Relaxed structures from a DFT study of P on As's site at the perfect screw dislocation in GaAs (F-43m)

They can include metastable forms and reference structures, such as a clean host or a free molecule. Learned potentials proposed many of the starting structures, and made any amorphous part.

The defect in the dipole's cell (As287Ga288P), relaxed in r2SCAN:
576
Lattice="21.2493 -19.6576 2.0034 20.655 19.6576 -2.0062 0 0 16.0337" pbc="T T T"
Ga 30.106 10.231 -0.974
As 27.776 9.465 -0.756
Ga 13.839 6.89 -0.675
As 13.842 9.344 -0.744
As 25.466 6.182 -0.563
Ga 16.154 10.184 -0.597
Ga 23.124 10.261 -0.567
As 16.15 12.642 -0.564
Ga 25.429 13.558 -0.593
As 18.51 6.125 -0.503
Ga 20.821 6.966 -0.486
As 20.81 9.421 -0.528
As 23.113 12.718 -0.506
Ga 18.461 13.477 -0.472
Ga 18.54 3.673 -0.359
As 18.439 15.93 -0.324
Ga 20.737 16.785 -0.296
Ga 40.717 0.402 0.017
As 20.652 19.234 -0.037
Ga 5.787 0.483 0.111
Ga 30.006 0.557 0.3
As 25.7 -3.656 0.388
Ga 14.122 -2.955 0.381
As 5.687 2.922 0.384
Ga 35.977 3.604 0.424
Ga 28.014 -2.809 0.473
As 33.681 2.709 0.589
Ga 8.002 3.695 0.62
As 11.853 -3.883 0.692
As 8.008 6.161 0.734
As 30.403 -6.947 0.841
Ga 11.811 -6.298 0.771
Ga 31.287 6.953 0.903
As 10.334 9.4 0.985
As 31.291 9.411 0.981
As 9.46 -6.97 1.118
Ga 10.328 6.939 1.064
Ga 32.71 -6.146 1.203
As 28.941 6.253 1.216
Ga 12.665 10.174 1.212
As 32.698 -3.662 1.296
As 12.727 2.785 1.331
Ga 28.952 3.831 1.293
Ga 26.616 10.28 1.292
As 15.017 6.092 1.376
Ga 24.302 6.999 1.449
As 17.322 9.382 1.425
As 24.296 9.455 1.421
As 26.615 12.741 1.363
Ga 14.98 13.45 1.431
Ga 7.04 -2.768 1.527
Ga 15.03 3.634 1.522
As 21.991 6.156 1.526
Ga 17.331 6.925 1.476
Ga 19.636 10.219 1.477
As 19.624 12.673 1.527
Ga 21.933 13.515 1.523
As 4.738 -3.639 1.584
Ga 35.033 -2.926 1.587
As 26.663 2.907 1.578
As 10.711 -0.568 1.659
As 19.711 2.852 1.682
Ga 22.014 3.701 1.667
As 21.898 15.968 1.681
As 34.891 -0.483 1.888
Ga 12.945 0.369 1.918
Ga 26.61 0.438 1.896
As 17.504 -0.452 2.024
As 24.342 -0.396 1.982
Ga 2.277 0.438 2.001
Ga 19.797 0.405 1.97
Ga 37.216 0.372 2.003
As 6.955 -0.333 2.095
As 20.004 -16.807 2.29
Ga 22.307 -15.953 2.306
As 22.196 -3.692 2.288
Ga 17.57 -2.903 2.275
Ga 24.497 -2.836 2.325
As 22.282 -13.5 2.443
As 19.921 -6.989 2.441
Ga 22.231 -6.145 2.446
As 15.269 -3.752 2.403
As 37.167 2.814 2.382
Ga 4.532 3.73 2.406
Ga 17.623 -12.747 2.489
Ga 24.593 -12.662 2.517
As 17.618 -10.288 2.541
As 24.591 -10.204 2.547
Ga 19.931 -9.446 2.491
Ga 15.28 -6.205 2.538
As 15.308 -13.588 2.588
As 26.909 -6.905 2.607
As 29.267 -3.628 2.613
Ga 10.611 -2.914 2.611
Ga 26.905 -9.361 2.68
As 9.175 3.012 2.722
Ga 32.479 3.627 2.733
Ga 12.966 -9.477 2.758
As 12.969 -7.028 2.772
Ga 29.24 -6.098 2.787
As 32.477 6.096 2.83
Ga 30.03 0.605 2.906
Ga 30.112 10.247 3.038
Ga 9.074 0.607 3.067
As 11.522 6.108 3.137
As 33.918 -7.033 3.201
Ga 8.288 -6.101 3.187
Ga 11.524 3.641 3.231
As 30.13 3.008 3.25
Ga 13.84 6.918 3.338
Ga 27.781 7.01 3.275
As 13.831 9.38 3.269
As 27.783 9.465 3.269
As 8.314 -3.63 3.361
Ga 31.564 -2.915 3.361
As 25.467 6.188 3.448
Ga 16.151 10.191 3.414
Ga 23.121 10.253 3.442
Ga 25.425 13.549 3.408
As 18.503 6.115 3.505
Ga 20.815 6.958 3.52
As 20.807 9.414 3.479
As 16.143 12.647 3.45
As 23.112 12.709 3.5
Ga 18.454 13.484 3.539
As 36.22 -3.754 3.572
Ga 3.542 -2.833 3.648
As 16.218 2.811 3.586
Ga 25.489 3.734 3.566
Ga 38.521 -2.905 3.697
As 23.186 2.889 3.689
Ga 18.529 3.659 3.65
As 18.425 15.939 3.688
Ga 20.726 16.791 3.719
As 38.453 -0.454 3.946
As 27.912 -0.334 3.878
As 3.381 -0.394 3.989
As 20.961 -0.422 3.999
Ga 16.264 0.372 3.967
Ga 23.239 0.44 3.969
Ga 33.898 0.369 4.047
Ga 40.746 0.403 4
As 20.634 19.24 3.994
As 13.936 -0.482 4.069
Ga 5.65 0.439 4.075
As 23.478 -16.771 4.286
Ga 18.823 -16 4.326
As 18.737 -3.726 4.293
Ga 21.037 -2.872 4.263
As 31.666 -0.57 4.314
Ga 18.761 -6.18 4.44
As 25.691 -3.639 4.392
Ga 14.078 -2.927 4.388
Ga 27.993 -2.769 4.447
As 5.708 2.908 4.394
As 18.799 -13.543 4.472
As 25.76 -13.474 4.528
Ga 21.111 -12.698 4.457
As 21.104 -10.241 4.498
Ga 23.418 -9.4 4.535
As 16.453 -7.022 4.527
As 23.41 -6.942 4.475
Ga 35.985 3.632 4.452
Ga 14.144 -12.765 4.638
Ga 16.456 -9.477 4.563
Ga 25.725 -6.098 4.565
As 33.681 2.783 4.638
Ga 28.074 -12.654 4.7
As 14.145 -10.313 4.71
As 28.075 -10.202 4.707
As 11.744 -3.663 4.678
Ga 7.996 3.833 4.681
Ga 11.759 -6.148 4.772
As 7.987 6.255 4.758
Ga 30.401 -9.423 4.937
As 30.41 -6.969 4.854
Ga 31.283 6.935 4.902
As 10.338 9.413 4.995
As 31.288 9.397 4.982
As 9.451 -6.947 5.135
Ga 10.333 6.955 5.071
Ga 32.762 -6.299 5.201
As 28.962 6.161 5.237
As 32.805 -3.884 5.281
Ga 12.664 10.184 5.255
Ga 26.603 10.289 5.298
As 12.72 2.735 5.37
Ga 28.957 3.695 5.352
As 15.012 6.074 5.38
As 17.322 9.378 5.432
As 24.291 9.449 5.431
As 26.599 12.741 5.375
Ga 7.059 -2.81 5.501
Ga 15.028 3.609 5.538
As 21.985 6.157 5.534
Ga 17.327 6.918 5.485
Ga 24.297 6.993 5.46
Ga 19.637 10.217 5.483
As 19.628 12.674 5.531
Ga 14.98 13.447 5.455
Ga 21.94 13.52 5.528
As 4.744 -3.655 5.584
Ga 35.073 -2.955 5.593
As 26.642 2.923 5.588
Ga 9.037 0.555 5.674
As 19.71 2.852 5.687
Ga 22.013 3.704 5.67
As 21.909 15.976 5.682
As 35.137 -0.505 5.931
Ga 19.78 0.402 5.947
Ga 26.744 0.484 5.861
As 17.498 -0.46 5.971
As 6.828 -0.389 6.026
As 24.439 -0.379 5.988
Ga 2.274 0.439 6.049
Ga 37.379 0.377 6.017
Ga 12.85 0.329 6.133
As 20.006 -16.808 6.294
Ga 22.308 -15.959 6.309
As 22.21 -3.681 6.304
Ga 17.561 -2.908 6.269
Ga 24.513 -2.822 6.342
As 22.285 -13.504 6.45
As 15.262 -3.761 6.383
As 37.195 2.811 6.385
Ga 4.529 3.73 6.389
Ga 17.629 -12.734 6.502
Ga 24.596 -12.663 6.526
Ga 19.936 -9.437 6.503
As 19.927 -6.981 6.455
Ga 15.276 -6.215 6.533
Ga 22.239 -6.137 6.458
As 15.316 -13.568 6.609
As 17.623 -10.277 6.555
As 24.588 -10.208 6.554
As 26.899 -6.929 6.608
As 29.223 -3.653 6.59
Ga 12.961 -9.484 6.731
Ga 26.906 -9.386 6.682
As 12.959 -7.029 6.719
As 9.169 2.869 6.654
Ga 29.219 -6.111 6.783
Ga 10.609 -3.015 6.825
Ga 32.434 3.641 6.782
As 32.46 6.105 6.848
As 31.65 -0.592 6.907
Ga 30.107 10.23 7.043
As 10.695 -0.59 7.083
As 11.507 6.102 7.14
Ga 8.268 -6.108 7.208
Ga 31.561 -3.017 7.165
Ga 11.479 3.64 7.206
Ga 27.773 7.018 7.25
As 33.912 -7.021 7.272
As 30.125 2.87 7.335
Ga 13.839 6.89 7.342
As 13.843 9.344 7.274
As 27.776 9.465 7.261
As 8.271 -3.651 7.402
Ga 16.155 10.183 7.424
Ga 23.124 10.261 7.45
Ga 25.429 13.558 7.424
As 18.51 6.125 7.514
As 25.466 6.181 7.454
Ga 20.821 6.965 7.531
As 20.81 9.421 7.489
As 16.15 12.64 7.463
As 23.114 12.718 7.511
Ga 18.461 13.476 7.546
As 36.214 -3.758 7.608
Ga 3.558 -2.825 7.65
As 16.242 2.817 7.602
Ga 25.483 3.727 7.602
Ga 38.512 -2.907 7.721
As 23.177 2.889 7.695
Ga 18.541 3.672 7.658
As 18.437 15.93 7.693
Ga 20.736 16.785 7.723
Ga 33.804 0.327 7.863
Ga 23.23 0.438 7.943
As 38.449 -0.46 8.018
As 3.48 -0.381 8.005
As 20.934 -0.418 7.992
As 27.787 -0.388 7.965
Ga 16.428 0.381 7.971
Ga 40.729 0.402 8.042
As 20.652 19.234 7.992
As 14.187 -0.504 8.057
Ga 5.785 0.483 8.13
As 23.472 -16.767 8.299
Ga 18.838 -15.989 8.335
As 18.722 -3.72 8.298
Ga 21.024 -2.867 8.267
Ga 29.996 0.555 8.317
Ga 18.751 -6.175 8.448
As 25.7 -3.656 8.405
Ga 14.122 -2.955 8.398
As 5.686 2.923 8.402
Ga 35.982 3.607 8.445
As 18.808 -13.537 8.479
As 25.763 -13.472 8.539
Ga 21.118 -12.696 8.462
As 21.108 -10.241 8.505
Ga 23.42 -9.401 8.544
As 16.44 -7.014 8.537
As 23.411 -6.947 8.485
Ga 28.014 -2.809 8.49
Ga 16.446 -9.472 8.573
Ga 25.726 -6.11 8.573
As 33.674 2.732 8.617
Ga 8.002 3.696 8.637
Ga 14.131 -12.748 8.652
Ga 28.071 -12.631 8.744
As 14.125 -10.285 8.719
As 28.076 -10.181 8.732
As 11.853 -3.883 8.709
Ga 11.811 -6.299 8.788
As 8.008 6.163 8.751
Ga 30.409 -9.41 8.949
As 30.404 -6.946 8.857
Ga 31.288 6.95 8.922
As 10.335 9.403 9.002
As 31.292 9.409 8.998
As 9.46 -6.972 9.135
Ga 10.329 6.941 9.081
Ga 32.711 -6.144 9.219
As 28.941 6.253 9.233
Ga 12.666 10.176 9.229
As 32.698 -3.659 9.313
As 12.727 2.784 9.348
Ga 28.952 3.832 9.311
Ga 26.616 10.279 9.309
As 15.017 6.092 9.393
As 17.324 9.381 9.444
As 24.296 9.454 9.438
As 26.616 12.741 9.38
Ga 7.04 -2.768 9.544
Ga 15.031 3.634 9.539
As 21.991 6.156 9.543
Ga 17.332 6.924 9.494
Ga 24.303 6.998 9.466
Ga 19.637 10.218 9.494
As 19.624 12.673 9.544
Ga 14.977 13.461 9.454
Ga 21.934 13.515 9.54
As 4.738 -3.639 9.601
Ga 35.032 -2.924 9.605
As 26.664 2.907 9.596
As 10.711 -0.568 9.675
As 19.711 2.852 9.699
Ga 22.014 3.7 9.684
As 21.898 15.967 9.698
As 34.89 -0.482 9.933
Ga 12.945 0.369 9.935
Ga 26.61 0.439 9.917
As 17.504 -0.452 10.041
As 24.342 -0.396 10.001
Ga 2.276 0.439 10.024
Ga 19.797 0.405 9.988
Ga 37.216 0.373 10.021
As 6.955 -0.332 10.112
As 20.007 -16.805 10.307
Ga 22.309 -15.952 10.323
As 22.196 -3.691 10.305
Ga 17.57 -2.903 10.292
Ga 24.498 -2.836 10.343
As 15.269 -3.752 10.42
As 37.168 2.814 10.401
Ga 4.532 3.732 10.424
As 22.284 -13.498 10.461
Ga 17.625 -12.744 10.507
Ga 24.595 -12.661 10.534
Ga 19.932 -9.444 10.508
As 19.921 -6.988 10.459
Ga 22.231 -6.144 10.463
As 15.309 -13.585 10.605
As 17.619 -10.285 10.558
As 24.593 -10.202 10.564
As 26.912 -6.903 10.624
Ga 15.28 -6.206 10.555
As 29.27 -3.625 10.63
Ga 10.611 -2.914 10.628
Ga 26.907 -9.359 10.697
As 9.175 3.013 10.739
Ga 12.966 -9.478 10.775
As 12.969 -7.028 10.789
Ga 29.243 -6.095 10.803
Ga 32.481 3.625 10.761
Ga 30.038 0.606 10.923
As 32.479 6.093 10.853
Ga 9.074 0.608 11.084
Ga 30.112 10.247 11.055
As 33.919 -7.029 11.218
Ga 8.289 -6.101 11.204
Ga 11.524 3.641 11.247
As 11.522 6.109 11.154
As 30.13 3.009 11.268
Ga 27.781 7.01 11.293
As 13.831 9.381 11.285
As 27.783 9.465 11.286
As 8.314 -3.63 11.378
Ga 31.567 -2.912 11.381
Ga 13.841 6.919 11.354
Ga 16.151 10.193 11.43
Ga 25.426 13.549 11.424
As 18.504 6.114 11.522
As 25.467 6.188 11.465
Ga 20.816 6.958 11.537
As 20.808 9.413 11.496
Ga 23.121 10.253 11.458
As 16.143 12.65 11.466
As 23.113 12.709 11.516
As 36.212 -3.738 11.6
As 16.218 2.811 11.603
Ga 25.489 3.734 11.583
Ga 18.455 13.486 11.555
Ga 38.517 -2.904 11.713
Ga 3.543 -2.833 11.665
As 23.186 2.889 11.707
Ga 18.529 3.658 11.667
As 18.423 15.941 11.704
Ga 20.724 16.79 11.735
As 27.918 -0.333 11.897
As 38.435 -0.456 11.973
As 3.384 -0.394 12.008
As 20.961 -0.422 12.016
Ga 16.264 0.372 11.984
Ga 23.239 0.44 11.987
Ga 40.731 0.401 12.025
As 20.632 19.239 12.011
As 13.936 -0.482 12.086
Ga 33.929 0.349 12.115
Ga 5.651 0.44 12.093
As 23.478 -16.77 12.304
Ga 18.824 -15.999 12.343
As 18.738 -3.726 12.31
Ga 21.037 -2.871 12.281
As 31.679 -0.566 12.336
As 25.692 -3.638 12.409
Ga 14.078 -2.927 12.405
As 5.708 2.908 12.411
As 18.8 -13.542 12.489
As 25.761 -13.472 12.545
Ga 21.112 -12.697 12.473
As 21.104 -10.24 12.514
As 16.453 -7.022 12.545
As 23.411 -6.941 12.492
Ga 18.761 -6.18 12.457
Ga 27.994 -2.769 12.465
Ga 35.985 3.634 12.471
Ga 16.457 -9.477 12.58
Ga 23.419 -9.399 12.551
Ga 25.726 -6.098 12.582
Ga 14.145 -12.764 12.656
Ga 28.075 -12.652 12.717
As 14.145 -10.312 12.728
As 28.078 -10.199 12.724
As 11.744 -3.663 12.695
As 33.687 2.773 12.664
Ga 7.997 3.833 12.697
Ga 11.759 -6.148 12.789
As 7.987 6.256 12.775
As 30.417 -6.961 12.871
Ga 31.284 6.935 12.921
Ga 30.404 -9.418 12.954
As 10.339 9.415 13.012
As 31.288 9.397 13
Ga 10.333 6.956 13.088
As 9.451 -6.947 13.152
Ga 32.77 -6.286 13.218
As 32.82 -3.868 13.299
As 28.963 6.161 13.254
Ga 12.665 10.186 13.271
Ga 26.603 10.289 13.315
As 12.72 2.735 13.386
Ga 28.958 3.695 13.37
As 15.012 6.074 13.397
As 17.322 9.378 13.447
As 24.291 9.449 13.447
As 26.6 12.741 13.392
Ga 7.06 -2.811 13.518
Ga 17.327 6.918 13.501
Ga 24.297 6.993 13.477
Ga 19.637 10.217 13.499
As 19.629 12.675 13.547
Ga 14.976 13.459 13.464
Ga 21.941 13.519 13.544
As 4.745 -3.656 13.601
Ga 35.076 -2.886 13.618
As 26.643 2.923 13.605
Ga 15.028 3.609 13.554
As 21.985 6.158 13.551
Ga 9.039 0.555 13.69
As 19.71 2.852 13.704
Ga 22.013 3.704 13.687
As 21.91 15.975 13.698
P 35.126 -0.502 13.942
Ga 26.747 0.483 13.879
As 17.498 -0.46 13.988
As 6.831 -0.39 14.042
As 24.442 -0.379 14.005
Ga 37.308 0.348 14.033
Ga 19.78 0.402 13.964
Ga 12.851 0.329 14.149
Ga 2.273 0.439 14.066
As 20.003 -16.809 14.311
Ga 22.306 -15.961 14.326
As 22.21 -3.681 14.321
Ga 17.561 -2.908 14.286
As 15.261 -3.761 14.4
Ga 24.513 -2.822 14.359
As 37.184 2.794 14.401
Ga 4.529 3.729 14.405
As 22.284 -13.505 14.467
Ga 17.629 -12.734 14.519
Ga 24.596 -12.663 14.543
Ga 19.936 -9.438 14.52
As 19.928 -6.981 14.472
Ga 15.276 -6.215 14.55
Ga 22.239 -6.137 14.474
As 15.316 -13.567 14.626
As 17.623 -10.277 14.572
As 24.588 -10.209 14.571
As 26.9 -6.928 14.625
As 29.224 -3.653 14.607
Ga 12.96 -9.483 14.748
Ga 26.907 -9.386 14.699
As 12.959 -7.028 14.736
As 9.17 2.869 14.671
Ga 29.22 -6.11 14.8
Ga 10.609 -3.015 14.842
Ga 32.44 3.639 14.801
As 31.659 -0.596 14.917
As 32.461 6.104 14.866
As 10.696 -0.59 15.1
Ga 8.268 -6.108 15.225
Ga 31.563 -3.021 15.181
Ga 11.479 3.64 15.222
As 11.507 6.102 15.157
As 33.912 -7.019 15.288
Ga 27.773 7.019 15.266
As 8.271 -3.651 15.418
As 30.128 2.871 15.352
As 36.211 -3.742 15.618
As 16.241 2.817 15.619
Ga 25.483 3.727 15.619
Ga 38.513 -2.906 15.74
Ga 3.559 -2.826 15.666
As 23.176 2.889 15.712
Ga 33.837 0.297 15.823
As 38.431 -0.46 16.024
As 3.483 -0.382 16.02
As 20.934 -0.418 16.008
As 27.795 -0.388 15.981
Ga 16.428 0.381 15.988
Ga 23.23 0.438 15.959
As 14.187 -0.504 16.074
As 23.472 -16.768 16.316
As 18.722 -3.72 16.315
Ga 21.024 -2.867 16.284
Ga 18.828 -16.001 16.352
As 18.803 -13.546 16.496
Ga 21.113 -12.701 16.479
As 21.106 -10.245 16.522
As 23.41 -6.948 16.502
Ga 18.751 -6.176 16.464
As 25.763 -13.473 16.556
Ga 16.446 -9.472 16.59
Ga 23.419 -9.403 16.561
As 16.44 -7.015 16.554
Ga 25.725 -6.11 16.59
Ga 14.131 -12.748 16.669
As 14.125 -10.285 16.736
As 28.075 -10.182 16.749
Ga 28.07 -12.632 16.761
Ga 30.408 -9.411 16.966
